First-principles data

Q: What does HSE06-D3(BJ)//r2SCAN+rVV10 give for the ligand transfer F* + HI → I* + HF, which hands I to a top La atom (originally bonded to 9 F) on (0001) LaF3 (1.33 nm² cell) (remark: not checked against measurements; other bonds change too)?
A: The pre-reaction adsorption energy, negative for a bound state is -0.47 eV, the reaction energy from the separated reactants to the separated products is -0.43 eV, the ΔE_rxn (separated reactants → adsorbed products, before desorption) is -0.89 eV and the energy of the desorbed gaseous product relative to its adsorbed state is 0.46 eV.

Task: estimate the DFT-r2SCAN result for an excess Ge atom in non-crystalline TiO2 (charge +4, mean over cells) (remark: a learned potential made the glass).
Answer: Bader charge of Ge in the initial state of the migration 2.56 e, N↑ − N↓ in the initial state of migration 0.0 μB, nearest-neighbour distance of Ge in the initial state of migration 1.78 Å and network deformation energy of the glass in the initial configuration of the diffusion hop 6.32 eV

Q: What does ωB97X-V give for gaseous W(N(CH3)2)(SiH3O)F4?
A: The electric dipole moment is 5.37 D.

Q: What does DFT-r2SCAN give for a-InGaZnO4:O_i (charge -2, as an oxide ion, with O bonded to Ga at 1.97 Å, Zn at 2.08 Å, In at 2.11 Å, In at 2.14 Å) (remark: a learned potential made the glass)?
A: The highest harmonic LVM wavenumber of the defect in a rigid host is 524 cm^-1 and the Bader partial charge on that oxygen is -1.29 e.

Task: estimate the rev-vdW-DF2 result for the reaction SiH2I* → SiHI* + H* on Si/Ti-terminated Ti5Si3(0001) (remark: the program warned about an electronic state).
Answer: TS Si···H distance (bond cleavage) 2.04 Å, imaginary frequency of the transition state (magnitude, rigid slab) 561 cm^-1, net Bader charge of the adsorbate at the transition state -1.15 e and ZPE correction to the forward barrier -0.04 eV

Q: What does r2SCAN+rVV10 give for the reaction C2H2(g) → C2H2* (addition to dangling bonds; one C atom bonds to the bare site) at a bare C atom on diamond(110) surface, elsewhere covered by H (a neighbouring C bears H, 1.07 nm² cell)?
A: The outward dipole moment of the cell at the transition state relative to the unreacted surface is -0.17 e Å and the product-state change in the outward cell dipole, referenced to the surface before the step is -0.09 e Å.

Q: What does r2SCAN+rVV10 give for a single P adatom on the Pt(111) surface (remark: the program warned about an electronic state)?
A: The shortest interatomic distance to Pt at the top of the lowest hopping barrier is 2.20 Å, the zTS − z_top(clean) for the lowest-barrier hop is 1.58 Å, the q_Bader at the saddle point of the easiest hop is 0.47 e and the adatom local spin magnetic moment, magnitude, by Hirshfeld analysis at the saddle of the minimum-barrier hop is 0.00 μB.

Task: estimate the harmonic transition-state theory on RPBE//rev-vdW-DF2 result for the reaction Ir(CH2CHCH)* → Ir* + CH2CHCH* on Al/Ir-terminated IrAl(110) precovered with 5.9 Al(CH3) per nm² (1.02 nm² cell) (remark: the saddle is mainly another motion than the bond's breaking).
Answer: log10 of the reverse rate constant in s⁻¹ at 300 °C, per site at unit coverages 1.6

Q: What does r2SCAN+rVV10 give for the band of the S-H stretch of weakly hydrogen-bonded SH2 bonded to Zn (the lower in wavenumber of 2 such; one mode per cell) at the reacting site after the step S-H* + MoO2Cl2 → S-MoO2Cl* + HCl on zinc-blende ZnS(110), with one H2S for each top Zn, a third of them split into SH and H (1.2 nm² cell) (remark: the product may have lower forms)?
A: The average length of the stretching bonds is 1.364 Å, the Cartesian IFC between the bonded atoms in the bond direction is 21.0 eV/Å² and the d(H···S) is 2.43 Å.

Q: What does DFT-r2SCAN give for B at the coincidence interface of Ir(111) with TiN(001) (one solute atom per 1.02 nm², matched at 16:11 surface cells, rotated by 4.3°, TiN strained by 3.6% and 0.3%) (remark: not checked against measurements; an idealized interface, with no sites tried inside the TiN)?
A: The bulk-to-free-surface segregation energy of an interstitial solute in iridium, onto the Ir fracture surface (negative ⇒ segregation favoured) is -1.36 eV.

Task: estimate the rev-vdW-DF2 result for the reaction Mo(CH2CHCHCH2)3* → Mo(CH2CHCHCH2)2* + CH2CHCHCH2* on Mo(110) precovered with 11.4 O per nm² (1.75 nm² cell) (remark: this method missed its lab check on clean surfaces' barriers; the layer has a lower arrangement that the search missed; the barrier may be far too high, as the path may not begin at the reactant's lowest pose; the layer rearranges into a higher form than its reference, and a lower one may exist; only an estimate, as no saddle converged).
Answer: barrier height from the adsorbed reactant to the transition state 2.10 eV

Task: estimate the HSE06 ΔSCF on r2SCAN geometries result for a Zn atom (neighbours O at 1.91, 1.99, 2.00 and 2.07 Å; nearest metal Ga at 2.96 Å; 2.43 Å from the defect) at interstitial H (charge +1; as a hydroxyl; nearest metals Zn at 2.3 Å, Zn at 2.4 Å, Zn at 2.5 Å, Zn at 2.6 Å and In at 2.8 Å) in amorphous multicomponent oxide with In, Ga and Zn cations in a mole ratio of 1:3:6 (remark: not checked against measurements; a learned potential made the glass; includes a lasting rearrangement of the glass; without the cell's charged background, about 0.2 eV higher per unit of positive charge).
Answer: XPS chemical shift ΔEb of the Zn 2p level relative to its mean in the defect-free film -0.35 eV

Q: What does transition-state theory on rev-vdW-DF2//r2SCAN+rVV10 give for the ligand transfer O* + CF4 → O-CF3* + F*, which hands F to a top Si atom (originally bonded to 4 O) on amorphous SiO2 bearing 1.4 free OH groups per nm² (1.45 nm² cell) (remark: not checked against measurements; a lower path may exist; one patch of a glass that a learned potential made; the site is in a strained three-membered ring; the surface is metastable, as it has a lower form)?
A: The log10 of the rate per empty site in s⁻¹ for gas-phase reactant at 1 Torr crossing the barrier at 150 °C is -31.5, the log10 of the rate per empty site in s⁻¹ for gas-phase reactant at 1 Torr crossing the barrier at 250 °C is -25.1, the log10 of the rate per empty site in s⁻¹ for gas-phase reactant at 1 Torr crossing the barrier at 350 °C is -20.8, the log10 of the first-order rate constant in s⁻¹ for reaction of the adsorbed reactant at 150 °C is -23.0, the log10 of the first-order rate constant in s⁻¹ for reaction of the adsorbed reactant at 250 °C is -16.4 and the log10 of the first-order rate constant in s⁻¹ for reaction of the adsorbed reactant at 350 °C is -11.9.

Task: estimate the PBEsol ΔSCF on r2SCAN geometries result for a complex of a carbon vacancy defect and a titanium-on-silicon substitution in 4H-CSi (4H polytype, charge -2, on the C site with 4 Si at 1.88 to 1.90 Å and the Si site with 4 C at 1.88 to 1.89 Å, atom: Si with 3 C at 1.92 to 1.96 Å and 1 Ti at 2.64 Å, 1.8 Å from the defect) (remark: such values missed their lab check; the frozen core may make Si's shifts 10 to 20% too large).
Answer: Si 2p BE shift referenced to the same crystallographic site in the pristine host -1.53 eV and Si 2p XPS chemical shift vs. the mean of all silicon sites in the defect-free crystal -1.55 eV

Q: What does r2SCAN with half a core hole give for an O atom (neighbours In at 2.12 Å (which has 5 O), In at 2.19 Å (4 O), In at 2.33 Å (5 O), Zn at 2.37 Å (4 O); 2.43 Å from the defect) at an O vacancy (charge +2; the missing O was bonded to 3 In; nearest metals In at 2.3 Å, In at 2.5 Å, In at 2.8 Å, In at 3.2 Å and In at 3.2 Å) in amorphous In-Zn-O with In:Zn = 5:1 (1 eV broadening, energy scale calibrated to ZnO's measured peak) (remark: such values missed their lab check; a learned potential made the glass)?
A: The oxygen K-edge XAS onset (0.25 Mb cross-section threshold) is 530.95 eV, the intensity-weighted mean energy of the O K-edge absorption (528–548 eV) is 537.66 eV, the location of the 1st of 2 maxima in the O K-edge absorption cross-section is 532.8 eV and the energy of the 2nd of 2 maxima in the oxygen K-edge X-ray absorption spectrum is 543.5 eV.

Q: What does DFT-r2SCAN give for the tetragonal (P42/nmc) phase of ZrO2 with cation-site Sc on 6.25% of cation sites and anion-site Cl on 3.12% of anion sites (stress-free, one quasi-random Zr30Sc2O62Cl2 cell) (remark: the same calculation in r2SCAN+rVV10 missed its lab check; the tetragonal cell is distorted, and is tetragonal only on average)?
A: The E − E_Pca2_1 is 28.9 meV per formula unit.